{"compound": "LiBaP", "space_group": "P-62m", "system": "under biaxial strain of +2.4% in the (0001) plane, other dimensions fixed", "method": "MACE-MPA-0 (machine-learned potential)", "lowest zone-centre optic mode frequency (negative when imaginary) [cm^-1]": 47.25}
{"compound": "RhCuAl2", "space_group": "P4/mmm", "system": "-2% (001) biaxial strain", "method": "DFT-PBEsol", "lowest zone-centre optic mode frequency (negative when imaginary) [cm^-1]": 133.4}
{"compound": "HfZr2SnO8", "space_group": "Amm2", "method": "MACE-MPA-0 (machine-learned potential)", "lowest zone-centre optic mode frequency (negative when imaginary) [cm^-1]": -55.81}
{"compound": "Ti2N2O", "space_group": "Cmc21", "method": "DFT-PBE", "lowest zone-centre optic mode frequency (negative when imaginary) [cm^-1]": 114.0, "mean high-frequency relative permittivity": 5.993, "direction-averaged n(0)": 2.448}
{"compound": "Mg2Cd2O3S", "space_group": "P4/mmm", "method": "MACE-MPA-0 (machine-learned potential)", "lowest zone-centre optic mode frequency (negative when imaginary) [cm^-1]": -176.1}
{"compound": "Hg2AsBr", "space_group": "R-3m", "method": "DFT-PBE", "lowest zone-centre optic mode frequency (negative when imaginary) [cm^-1]": 15.52}
{"compound": "MgSiO3", "space_group": "C2/m", "system": "[010] axis strained uniaxially by +0.75%", "method": "rigid-ion Morse (force field)", "lowest zone-centre optic mode frequency (negative when imaginary) [cm^-1]": 152.6}
{"compound": "IrAgNiAl9", "space_group": "P4mm", "method": "MACE-MPA-0 (machine-learned potential)", "lowest zone-centre optic mode frequency (negative when imaginary) [cm^-1]": 31.23}